Relaxed structures from a DFT study of these cases:
- interstitial N in ScSi (Cmcm)
- interstitial N next to a vacancy of Sc in ScSi (Cmcm)
- off-center N on Si's site in ScSi (Cmcm)

They can include metastable forms and reference structures, such as a clean host or a free molecule. Learned potentials proposed many of the starting structures, and made any amorphous part.

A periodic cell (NSc96Si96), relaxed in r2SCAN:
193
Lattice="15.961 0 0 -7.9805 9.8928 -10.9964 -7.9805 9.8928 10.9964" pbc="T T T"
Si -5.972 10.687 -10.073
Si -1.995 10.691 -10.078
Si 1.981 10.687 -10.073
Sc -8.016 11.263 -8.289
Sc 4.026 11.263 -8.289
Si -5.992 9.089 -8.249
Si -1.995 9.093 -8.245
Si 2.001 9.089 -8.249
Si 5.985 9.067 -8.231
Sc -3.987 11.264 -8.241
Sc -0.003 11.264 -8.241
Sc -3.994 8.511 -6.414
Sc 0.003 8.511 -6.414
Sc 3.997 8.507 -6.41
Sc 7.973 8.507 -6.41
Si -6.001 10.689 -6.428
Si -1.995 10.683 -6.412
Si 2.011 10.689 -6.428
Si 5.985 10.678 -6.423
Sc -9.976 13.458 -6.414
Sc -5.993 13.46 -6.422
Sc -1.995 13.456 -6.413
Sc 2.003 13.46 -6.422
Si 3.991 4.146 -4.582
Si 7.98 4.146 -4.582
Sc -1.995 6.303 -4.562
Sc 1.996 6.32 -4.584
Sc 5.985 6.317 -4.573
Sc 9.974 6.32 -4.584
Si -5.991 9.097 -4.586
Si -1.995 9.088 -4.584
Si 2 9.097 -4.586
Si 5.985 9.087 -4.572
Sc -7.984 11.267 -4.585
Sc -3.996 11.265 -4.589
Sc 0.006 11.265 -4.589
Sc 3.994 11.267 -4.585
Si -7.984 14.041 -4.584
Si -3.995 14.034 -4.583
Si 0.005 14.034 -4.583
Si 3.994 14.041 -4.584
Si -0.018 4.136 -4.545
Si 11.989 4.136 -4.545
Si 3.993 5.744 -2.75
Si 7.978 5.744 -2.75
Si -3.999 5.769 -2.755
Si 0.009 5.769 -2.755
Sc -3.993 8.529 -2.754
Sc 0.003 8.529 -2.754
Si -5.989 10.695 -2.753
Si -1.995 10.69 -2.755
Si 1.999 10.695 -2.753
Si 5.985 10.693 -2.751
Sc -9.976 13.466 -2.751
Si -3.994 15.63 -2.753
Si 0.004 15.63 -2.753
Sc 2.008 3.57 -2.748
Sc 5.985 3.571 -2.749
Sc 9.963 3.57 -2.748
Sc 3.99 8.521 -2.745
Sc 7.981 8.521 -2.745
Sc -5.99 13.464 -2.75
Sc -1.995 13.459 -2.75
Sc 2 13.464 -2.75
Si -11.97 15.637 -2.75
Si -7.982 15.637 -2.75
Sc -1.995 3.459 -2.535
Sc 0.039 1.426 -0.92
Sc 3.997 1.379 -0.917
Sc 7.974 1.379 -0.917
Sc 11.932 1.426 -0.92
Si 3.997 4.154 -0.915
Si 7.973 4.154 -0.915
Si 0.097 4.26 -0.908
Si 11.874 4.26 -0.908
Sc -1.995 6.323 -0.912
Sc 5.985 6.328 -0.919
Sc 2.014 6.35 -0.916
Sc 9.956 6.35 -0.916
Si -5.986 9.11 -0.918
Si -1.995 9.099 -0.918
Si 1.996 9.11 -0.918
Si 5.985 9.11 -0.918
Sc -7.983 11.274 -0.917
Sc -3.991 11.272 -0.919
Sc 0.001 11.272 -0.919
Sc 3.992 11.274 -0.917
Si -7.982 14.044 -0.915
Si -3.995 14.04 -0.915
Si 0.005 14.04 -0.915
Si 3.992 14.044 -0.915
Sc -9.976 16.215 -0.915
Sc -5.986 16.214 -0.916
Sc -1.995 16.171 -0.916
Sc 1.996 16.214 -0.916
Si -1.995 18.866 -0.937
N 13.966 2 -0.736
Si 13.966 0.814 0.807
Sc -1.995 3.556 0.798
Sc 2.013 3.577 0.922
Sc 5.985 3.573 0.919
Sc 9.958 3.577 0.922
Si 3.995 5.746 0.919
Si 7.976 5.746 0.919
Si -4.007 5.784 0.933
Si 0.016 5.784 0.933
Sc -3.993 8.537 0.919
Sc 0.003 8.537 0.919
Sc 3.99 8.522 0.91
Sc 7.98 8.522 0.91
Si -5.988 10.699 0.917
Si -1.995 10.694 0.917
Si 1.998 10.699 0.917
Si 5.985 10.691 0.917
Sc -9.976 13.466 0.919
Sc -5.99 13.467 0.92
Sc -1.995 13.463 0.92
Sc 2 13.467 0.92
Si -11.97 15.638 0.92
Si -7.982 15.638 0.92
Si -3.995 15.64 0.92
Si 0.004 15.64 0.92
Sc -11.969 18.409 0.919
Sc -7.982 18.409 0.919
Sc -3.975 18.437 0.904
Sc -0.015 18.437 0.904
Si -0.002 4.149 2.729
Si 11.973 4.149 2.729
Sc -1.995 6.311 2.739
Si -5.987 9.101 2.747
Si -1.995 9.094 2.748
Si 1.996 9.101 2.747
Si 5.985 9.083 2.739
Sc -1.995 16.207 2.749
Si 3.993 4.147 2.752
Si 7.978 4.147 2.752
Sc 2.002 6.326 2.757
Sc 5.985 6.32 2.754
Sc 9.969 6.326 2.757
Sc -7.984 11.268 2.751
Sc -3.994 11.271 2.752
Sc 0.004 11.271 2.752
Sc 3.993 11.268 2.751
Si -7.985 14.041 2.754
Si -3.996 14.041 2.752
Si 0.006 14.041 2.752
Si 3.995 14.041 2.754
Sc -9.976 16.215 2.754
Sc -5.988 16.212 2.755
Sc 1.997 16.212 2.755
Si -3.987 5.737 4.575
Si -0.004 5.737 4.575
Si 3.99 5.736 4.584
Si 7.98 5.736 4.584
Sc -3.991 8.515 4.577
Sc 0.001 8.515 4.577
Sc 3.987 8.507 4.564
Sc 7.983 8.507 4.564
Si -5.995 10.69 4.588
Si -1.995 10.687 4.577
Si 2.005 10.69 4.588
Si 5.985 10.682 4.584
Sc -9.976 13.454 4.583
Sc -5.996 13.461 4.593
Sc -1.995 13.46 4.581
Sc 2.006 13.461 4.593
Si -11.964 15.623 4.598
Si -7.988 15.623 4.598
Si -3.991 15.631 4.584
Si 0.001 15.631 4.584
Sc -1.995 6.322 6.413
Sc 1.993 6.317 6.412
Sc 5.985 6.3 6.407
Sc 9.978 6.317 6.412
Si -5.986 9.087 6.408
Si -1.995 9.094 6.41
Si 1.995 9.087 6.408
Si 5.985 9.062 6.382
Sc -8.001 11.26 6.444
Sc -3.985 11.265 6.406
Sc -0.005 11.265 6.406
Sc 4.011 11.26 6.444
Sc -3.987 8.515 8.243
Sc -0.003 8.515 8.243
Sc 3.987 8.519 8.246
Sc 7.984 8.519 8.246
Si 5.985 10.584 8.237
Si -5.967 10.681 8.234
Si -1.995 10.69 8.244
Si 1.977 10.681 8.234
Si -5.979 9.099 10.078
Si -1.995 9.096 10.08
Si 1.989 9.099 10.078

A periodic cell (NSc95Si96), relaxed in r2SCAN:
192
Lattice="15.961 0 0 -7.9805 9.8928 -10.9964 -7.9805 9.8928 10.9964" pbc="T T T"
Si -1.995 10.684 -10.076
Si -5.995 9.101 -8.259
Si 2.005 9.101 -8.259
Sc -7.986 11.271 -8.255
Sc -3.999 11.262 -8.256
Sc 0.009 11.262 -8.256
Sc 3.995 11.271 -8.255
Si -1.995 9.085 -8.249
Si 5.985 9.094 -8.246
Sc -3.994 8.521 -6.418
Sc 0.004 8.521 -6.418
Sc 3.993 8.524 -6.416
Sc 7.978 8.524 -6.416
Si -5.99 10.693 -6.421
Si -1.995 10.683 -6.421
Si 2 10.693 -6.421
Si 5.985 10.695 -6.421
Sc -9.976 13.468 -6.416
Sc -5.992 13.463 -6.414
Sc -1.995 13.453 -6.415
Sc 2.001 13.463 -6.414
Si 4 4.155 -4.581
Si 7.971 4.155 -4.581
Sc -1.995 6.293 -4.553
Sc 2.019 6.35 -4.572
Sc 5.985 6.332 -4.583
Sc 9.952 6.35 -4.572
Si -5.989 9.109 -4.584
Si -1.995 9.092 -4.584
Si 1.999 9.109 -4.584
Si 5.985 9.115 -4.587
Sc -7.983 11.277 -4.586
Sc -3.992 11.268 -4.585
Sc 0.002 11.268 -4.585
Sc 3.993 11.277 -4.586
Si -7.982 14.048 -4.58
Si -3.998 14.035 -4.577
Si 0.008 14.035 -4.577
Si 3.992 14.048 -4.58
Si 0.033 4.254 -4.535
Si 11.938 4.254 -4.535
Sc 3.996 8.528 -2.756
Sc 7.975 8.528 -2.756
Si -5.991 10.701 -2.751
Si 2.001 10.701 -2.751
Si 5.985 10.698 -2.752
Sc 2.034 3.59 -2.74
Sc 5.985 3.575 -2.747
Sc 9.937 3.59 -2.74
Si -4.011 5.782 -2.725
Si 0.021 5.782 -2.725
Si 4.005 5.75 -2.745
Si 7.966 5.75 -2.745
Sc -3.996 8.529 -2.745
Sc 0.006 8.529 -2.745
Si -1.995 10.69 -2.75
Sc -9.976 13.47 -2.745
Sc -5.992 13.469 -2.744
Sc -1.995 13.462 -2.74
Sc 2.002 13.469 -2.744
Si -11.969 15.643 -2.745
Si -7.982 15.643 -2.745
Si -3.996 15.64 -2.742
Si 0.006 15.64 -2.742
Sc -0.05 1.388 -0.983
Sc 12.021 1.388 -0.983
Si -0.046 4.18 -0.955
Si 12.017 4.18 -0.955
Sc 3.997 1.377 -0.91
Sc 7.973 1.377 -0.91
Si 3.997 4.151 -0.91
Si 7.973 4.151 -0.91
Sc -1.995 6.301 -0.918
Sc 2.011 6.335 -0.911
Sc 5.985 6.323 -0.919
Sc 9.96 6.335 -0.911
Si -5.993 9.108 -0.919
Si -1.995 9.094 -0.918
Si 2.003 9.108 -0.919
Si 5.985 9.096 -0.93
Sc -7.985 11.274 -0.916
Sc -3.997 11.271 -0.914
Sc 0.007 11.271 -0.914
Sc 3.995 11.274 -0.916
Si -7.985 14.048 -0.908
Si -3.998 14.043 -0.91
Si 0.008 14.043 -0.91
Si 3.995 14.048 -0.908
Sc -9.976 16.219 -0.909
Sc -5.988 16.219 -0.911
Sc -1.995 16.213 -0.913
Sc 1.998 16.219 -0.911
Si 1.971 0.803 0.894
Si 10 0.803 0.894
Si 13.966 0.801 0.888
Sc -1.995 3.577 0.924
Sc 1.983 3.575 0.898
Sc 5.985 3.566 0.922
Sc 9.987 3.575 0.898
Si -4.002 5.737 0.91
Si 0.012 5.737 0.91
Si 3.991 5.737 0.923
Si 7.98 5.737 0.923
Sc -3.995 8.513 0.907
Sc 0.005 8.513 0.907
Sc 3.994 8.509 0.903
Sc 7.977 8.509 0.903
Si -6.001 10.693 0.924
Si -1.995 10.689 0.908
Si 2.01 10.693 0.924
Si 5.985 10.68 0.921
Sc -9.976 13.457 0.918
Sc -5.999 13.464 0.932
Sc -1.995 13.463 0.917
Sc 2.008 13.464 0.932
Si -11.964 15.628 0.937
Si -7.987 15.628 0.937
Si -3.992 15.635 0.919
Si 0.002 15.635 0.919
Sc -11.976 18.407 0.913
Sc -7.975 18.407 0.913
Sc -3.975 18.412 0.905
Sc -0.015 18.412 0.905
Si 3.982 4.139 2.748
Si 7.988 4.139 2.748
Si 0 4.151 2.745
Si 11.97 4.151 2.745
Sc -1.995 6.324 2.748
Si 5.985 9.041 2.707
Si -5.989 9.088 2.741
Si -1.995 9.094 2.738
Si 1.999 9.088 2.741
Sc -3.984 11.267 2.735
Sc -0.007 11.267 2.735
Sc -5.984 16.215 2.748
Sc 1.994 16.215 2.748
Sc 1.998 6.321 2.754
Sc 5.985 6.303 2.755
Sc 9.973 6.321 2.754
Sc -8.015 11.254 2.784
Sc 4.025 11.254 2.784
Si -7.996 14.029 2.793
Si -3.992 14.042 2.752
Si 0.001 14.042 2.752
Si 4.006 14.029 2.793
Sc -9.976 16.195 2.777
Sc -1.995 16.215 2.755
Si -3.99 5.746 4.582
Si 0 5.746 4.582
Si 3.985 5.733 4.581
Si 7.986 5.733 4.581
Sc -3.984 8.515 4.574
Sc -0.006 8.515 4.574
Sc 4.001 8.524 4.58
Sc 7.969 8.524 4.58
Si -5.961 10.686 4.559
Si -1.995 10.69 4.573
Si 1.971 10.686 4.559
Sc -5.978 13.474 4.599
Sc -1.995 13.467 4.579
Sc 1.988 13.474 4.599
Si -3.988 15.64 4.581
Si -0.003 15.64 4.581
Si -11.987 15.65 4.594
Si -7.964 15.65 4.594
Si 5.985 10.621 4.677
Sc -9.976 13.382 4.785
N 5.985 11.707 6.253
Sc 5.985 6.25 6.416
Sc -1.995 6.325 6.413
Sc 1.995 6.325 6.417
Sc 9.975 6.325 6.417
Si 5.985 8.917 6.424
Si -5.978 9.105 6.408
Si -1.995 9.099 6.411
Si 1.988 9.105 6.408
Sc -7.912 11.327 6.375
Sc -3.98 11.275 6.408
Sc -0.011 11.275 6.408
Sc 3.922 11.327 6.375
Si 5.985 10.795 8.041
Sc -3.987 8.521 8.248
Sc -0.003 8.521 8.248
Sc 4.007 8.554 8.23
Sc 7.964 8.554 8.23
Si -1.995 10.694 8.247
Si -5.968 10.699 8.251
Si 1.978 10.699 8.251
Si -5.992 9.097 10.071
Si -1.995 9.097 10.081
Si 2.001 9.097 10.071
Si 5.985 9.095 10.075

A periodic cell (NSc95Si96), relaxed in r2SCAN:
192
Lattice="15.961 0 0 -7.9805 9.8928 -10.9964 -7.9805 9.8928 10.9964" pbc="T T T"
Si -5.992 10.696 -10.084
Si -1.998 10.693 -10.078
Si 2.004 9.11 -8.265
Si 5.979 9.099 -8.261
Sc -7.994 11.271 -8.262
Sc 0.016 11.271 -8.265
Sc 3.993 11.279 -8.253
Si -5.987 9.103 -8.248
Si -1.994 9.101 -8.247
Sc -3.994 11.272 -8.248
Sc -3.991 8.52 -6.411
Sc 0.006 8.515 -6.42
Sc 3.992 8.519 -6.42
Sc 7.976 8.523 -6.421
Si -5.994 10.695 -6.419
Si -1.987 10.696 -6.421
Si 2.001 10.692 -6.422
Si 5.981 10.691 -6.423
Sc -9.981 13.467 -6.423
Sc -5.995 13.464 -6.424
Sc -1.986 13.464 -6.429
Sc 2.003 13.464 -6.423
Si 3.987 4.151 -4.586
Si 7.954 4.16 -4.596
Sc -2 6.297 -4.572
Sc 2 6.329 -4.576
Sc 5.979 6.328 -4.585
Sc 9.984 6.299 -4.568
Si -5.995 9.101 -4.586
Si -1.987 9.102 -4.588
Si 1.999 9.098 -4.585
Si 5.983 9.101 -4.586
Sc -7.987 11.271 -4.585
Sc -3.991 11.272 -4.588
Sc 0.008 11.267 -4.586
Sc 3.991 11.271 -4.586
Si -7.986 14.039 -4.587
Si -3.991 14.037 -4.588
Si 0.007 14.034 -4.587
Si 3.99 14.043 -4.585
Si -0.058 4.17 -4.543
Si 12.083 4.132 -4.316
N 11.955 3.025 -2.749
Sc 9.887 3.535 -2.749
Sc 2.014 3.583 -2.749
Sc 5.976 3.569 -2.749
Si 0.008 5.748 -2.749
Si 3.997 5.747 -2.749
Si 7.963 5.746 -2.749
Si -3.992 5.941 -2.749
Sc 0.003 8.514 -2.749
Sc 3.994 8.523 -2.749
Sc 7.975 8.522 -2.749
Sc -3.992 8.59 -2.749
Si -5.995 10.699 -2.749
Si -1.986 10.695 -2.749
Si 1.998 10.691 -2.749
Si 5.983 10.693 -2.749
Sc -9.979 13.461 -2.749
Sc -5.989 13.463 -2.749
Sc -1.993 13.46 -2.749
Sc 1.999 13.459 -2.749
Si -11.97 15.623 -2.749
Si -7.983 15.624 -2.749
Si -3.989 15.627 -2.749
Si 0.001 15.618 -2.749
Si 12.083 4.132 -1.182
Sc 11.998 1.461 -1.134
Si -0.058 4.17 -0.955
Sc 0.005 1.378 -0.925
Sc 3.99 1.377 -0.917
Sc 7.964 1.374 -0.914
Si 3.987 4.151 -0.912
Si 7.954 4.16 -0.902
Sc -2 6.297 -0.926
Sc 2 6.329 -0.922
Sc 5.979 6.328 -0.913
Sc 9.984 6.299 -0.93
Si -5.995 9.101 -0.913
Si -1.987 9.102 -0.91
Si 1.999 9.098 -0.913
Si 5.983 9.101 -0.913
Sc -7.987 11.271 -0.913
Sc -3.991 11.272 -0.91
Sc 0.008 11.267 -0.912
Sc 3.991 11.271 -0.913
Si -7.986 14.039 -0.911
Si -3.991 14.037 -0.91
Si 0.007 14.034 -0.911
Si 3.99 14.043 -0.913
Sc -9.976 16.212 -0.918
Sc -5.989 16.198 -0.913
Sc -1.991 16.189 -0.906
Sc 1.995 16.212 -0.921
Si -1.984 18.946 -0.91
Si -5.997 18.953 -0.906
Sc 10.046 3.586 0.826
Si 10 0.81 0.874
Si 13.953 0.807 0.869
Sc -2.042 3.582 0.874
Sc 1.983 3.579 0.902
Sc 5.979 3.576 0.926
Si 0.005 5.738 0.904
Si 3.986 5.746 0.921
Si -3.987 5.756 0.913
Si 7.988 5.754 0.917
Sc -3.991 8.52 0.913
Sc 0.006 8.515 0.922
Sc 3.992 8.519 0.922
Sc 7.976 8.523 0.923
Si -5.994 10.695 0.921
Si -1.987 10.696 0.923
Si 2.001 10.692 0.923
Si 5.981 10.691 0.924
Sc -9.981 13.467 0.924
Sc -5.995 13.464 0.926
Sc -1.986 13.464 0.931
Sc 2.003 13.464 0.925
Si -11.972 15.649 0.908
Si -7.988 15.635 0.924
Si -3.992 15.638 0.92
Si 0.01 15.628 0.926
Sc -11.973 18.417 0.908
Sc -7.983 18.41 0.921
Sc -3.989 18.424 0.896
Sc 0.003 18.409 0.918
Si -0.018 4.148 2.729
Si 8.008 4.147 2.725
Si 3.984 4.153 2.748
Si 11.972 4.166 2.731
Sc -2.005 6.335 2.746
Sc 9.988 6.332 2.748
Si -5.987 9.103 2.75
Si -1.994 9.101 2.749
Sc -5.988 16.221 2.746
Sc -1.993 16.219 2.743
Sc 2.007 16.224 2.75
Sc 1.993 6.328 2.753
Sc 5.988 6.326 2.755
Si 2.004 9.11 2.766
Si 5.979 9.099 2.763
Sc -7.994 11.271 2.764
Sc -3.994 11.272 2.75
Sc 0.016 11.271 2.767
Sc 3.993 11.279 2.755
Si -7.999 14.041 2.769
Si -3.997 14.045 2.75
Si 0.028 14.04 2.773
Si 3.992 14.059 2.768
Sc -9.985 16.227 2.752
Si -0.008 5.742 4.574
Si 3.988 5.745 4.579
Si 7.991 5.735 4.572
Si -3.991 5.756 4.59
Sc -3.992 8.524 4.591
Sc -0.003 8.517 4.577
Sc 3.992 8.531 4.602
Sc 7.984 8.516 4.58
Si -5.992 10.696 4.586
Si -1.998 10.693 4.58
Si 2.019 10.703 4.624
Si 5.972 10.699 4.629
Sc -10.023 13.474 4.624
Sc -5.997 13.472 4.596
Sc -2.002 13.469 4.572
Si -11.968 15.649 4.586
Si -7.975 15.631 4.595
Si -3.994 15.639 4.577
Si 0.007 15.647 4.581
Sc 2.065 13.478 4.672
Sc -1.996 6.319 6.416
Sc 1.992 6.305 6.411
Sc 5.99 6.296 6.404
Sc 9.976 6.319 6.419
Si -5.984 9.1 6.416
Si -1.999 9.097 6.413
Si 1.983 9.06 6.404
Si 5.997 9.054 6.408
Sc -7.975 11.271 6.423
Sc -3.99 11.269 6.415
Sc -0.017 11.267 6.412
Sc 4.018 11.354 6.632
Sc -3.991 8.515 8.247
Sc -0.018 8.491 8.247
Sc 3.988 8.504 8.247
Sc 8.002 8.478 8.247
Si 6.076 10.55 8.247
Si 1.902 10.575 8.247
Si -5.986 10.697 8.247
Si -2.003 10.688 8.247
Si -5.984 9.1 10.079
Si -1.999 9.097 10.081

A periodic cell (NSc96Si95), relaxed in r2SCAN:
192
Lattice="15.961 0 0 -7.9805 9.8928 -10.9964 -7.9805 9.8928 10.9964" pbc="T T T"
Si 5.985 10.648 -10.078
Si -1.995 10.691 -10.101
Si -6.001 9.104 -8.267
Si -1.995 9.097 -8.269
Si 2.011 9.104 -8.267
Sc -4.012 11.263 -8.281
Sc 0.022 11.263 -8.281
Si 5.985 9.076 -8.217
Sc -7.994 11.268 -8.248
Sc 4.004 11.268 -8.248
Sc -3.993 8.524 -6.43
Sc 0.003 8.524 -6.43
Sc 3.987 8.512 -6.405
Sc 7.984 8.512 -6.405
Si -5.992 10.689 -6.425
Si -1.995 10.692 -6.441
Si 2.002 10.689 -6.425
Si 5.985 10.685 -6.407
Sc -9.976 13.464 -6.415
Sc -5.989 13.459 -6.42
Sc -1.995 13.451 -6.434
Sc 1.999 13.459 -6.42
Si 3.981 4.14 -4.577
Si 7.99 4.14 -4.577
Si -0.002 4.182 -4.58
Si 11.973 4.182 -4.58
Sc 1.997 6.328 -4.585
Sc 5.985 6.316 -4.577
Sc 9.974 6.328 -4.585
Sc -1.995 6.355 -4.592
Si -5.984 9.099 -4.586
Si -1.995 9.11 -4.596
Si 1.994 9.099 -4.586
Si 5.985 9.099 -4.577
Sc -7.98 11.27 -4.578
Sc -3.99 11.263 -4.592
Sc 0 11.263 -4.592
Sc 3.99 11.27 -4.578
Si -7.978 14.045 -4.582
Si -3.992 14.021 -4.592
Si 0.001 14.021 -4.592
Si 3.988 14.045 -4.582
Sc 1.979 3.581 -2.749
Sc 5.985 3.567 -2.749
Sc 9.992 3.581 -2.749
Sc -1.995 3.699 -2.749
Si 3.988 5.741 -2.749
Si 7.983 5.741 -2.749
Si -4.001 5.797 -2.749
Si 0.01 5.797 -2.749
Sc -3.987 8.538 -2.749
Sc -0.003 8.538 -2.749
Sc 3.988 8.518 -2.749
Sc 7.983 8.518 -2.749
Si -5.984 10.691 -2.749
Si -1.995 10.693 -2.749
Si 1.994 10.691 -2.749
Si 5.985 10.688 -2.749
Sc -1.995 13.445 -2.749
Sc -9.976 13.467 -2.749
Sc -5.986 13.455 -2.749
Sc 1.995 13.455 -2.749
Si -11.976 15.641 -2.749
Si -7.975 15.641 -2.749
Si -3.986 15.599 -2.749
Si -0.005 15.599 -2.749
Sc -0.326 1.404 -1.158
Sc 12.297 1.404 -1.158
Sc 3.967 1.37 -0.93
Sc 8.003 1.37 -0.93
Si 3.981 4.14 -0.921
Si 7.99 4.14 -0.921
Si -0.002 4.182 -0.919
Si 11.973 4.182 -0.919
Sc 1.997 6.328 -0.913
Sc 5.985 6.316 -0.921
Sc 9.974 6.328 -0.913
Sc -1.995 6.355 -0.906
Si -5.984 9.099 -0.912
Si -1.995 9.11 -0.902
Si 1.994 9.099 -0.912
Si 5.985 9.099 -0.921
Sc -7.98 11.27 -0.92
Sc -3.99 11.263 -0.906
Sc 0 11.263 -0.906
Sc 3.99 11.27 -0.92
Si -7.978 14.045 -0.917
Si -3.992 14.021 -0.906
Si 0.001 14.021 -0.906
Si 3.988 14.045 -0.917
Sc -9.976 16.214 -0.918
Sc -5.973 16.21 -0.915
Sc -1.995 16.166 -0.897
Sc 1.983 16.21 -0.915
Si -1.995 18.896 -0.893
Si 1.92 0.804 0.867
Si 10.051 0.804 0.867
Sc -1.995 3.578 0.94
Sc 1.976 3.569 0.904
Sc 5.985 3.567 0.902
Sc 9.995 3.569 0.904
Si 3.986 5.736 0.91
Si 7.985 5.736 0.91
Si -3.984 5.75 0.924
Si -0.006 5.75 0.924
Sc -3.993 8.524 0.932
Sc 0.003 8.524 0.932
Sc 3.987 8.512 0.906
Sc 7.984 8.512 0.906
Si -5.992 10.689 0.927
Si -1.995 10.692 0.943
Si 2.002 10.689 0.927
Si 5.985 10.685 0.909
Sc -9.976 13.464 0.917
Sc -5.989 13.459 0.922
Sc -1.995 13.451 0.935
Sc 1.999 13.459 0.922
Si -11.975 15.644 0.912
Si -7.977 15.644 0.912
Si -3.992 15.618 0.929
Si 0.002 15.618 0.929
Sc -11.989 18.417 0.896
Sc -7.962 18.417 0.896
Sc -3.964 18.394 0.913
Sc -0.026 18.394 0.913
Si 3.981 4.139 2.735
Si 7.989 4.139 2.735
Sc 1.996 6.322 2.746
Sc 5.985 6.304 2.724
Sc 9.975 6.322 2.746
Si 5.985 9.076 2.719
Si -7.983 14.045 2.748
Si 3.992 14.045 2.748
Sc -9.976 16.221 2.735
Si -0.002 4.152 2.75
Si 11.973 4.152 2.75
Sc -1.995 6.328 2.763
Si -6.001 9.104 2.769
Si -1.995 9.097 2.771
Si 2.011 9.104 2.769
Sc -7.994 11.268 2.75
Sc -4.012 11.263 2.783
Sc 0.022 11.263 2.783
Sc 4.004 11.268 2.75
Si -3.999 14.031 2.763
Si 0.009 14.031 2.763
Sc -5.984 16.215 2.752
Sc -1.995 16.197 2.774
Sc 1.994 16.215 2.752
Si 3.988 5.725 4.569
Si 7.983 5.725 4.569
Si -3.994 5.752 4.587
Si 0.004 5.752 4.587
Sc -4.009 8.524 4.603
Sc 0.019 8.524 4.603
Sc 4.017 8.502 4.586
Sc 7.954 8.502 4.586
Si 5.985 10.648 4.58
Si -6.061 10.697 4.631
Si -1.995 10.691 4.602
Si 2.07 10.697 4.631
Sc -9.976 13.471 4.559
Sc -6.005 13.462 4.594
Sc -1.995 13.46 4.596
Sc 2.014 13.462 4.594
Si -11.965 15.643 4.574
Si -7.987 15.643 4.574
Si -3.995 15.629 4.588
Si 0.004 15.629 4.588
Sc -1.995 6.322 6.416
Sc 2.007 6.318 6.413
Sc 5.985 6.274 6.395
Sc 9.963 6.318 6.413
Si 5.985 9.003 6.391
Si -6.027 9.094 6.424
Si -1.995 9.092 6.426
Si 2.037 9.094 6.424
Sc -4.013 11.262 6.428
Sc 0.023 11.262 6.428
Sc -8.306 11.296 6.656
Sc 4.316 11.296 6.656
Sc 4.017 8.444 8.247
Sc 7.954 8.444 8.247
Sc -4.022 8.527 8.247
Sc 0.031 8.527 8.247
Si -6.096 10.692 8.247
Si -1.995 10.691 8.247
Si 2.106 10.692 8.247
N 5.985 11.572 8.247
Si -6.027 9.094 10.071
Si -1.995 9.092 10.068
Si 2.037 9.094 10.071
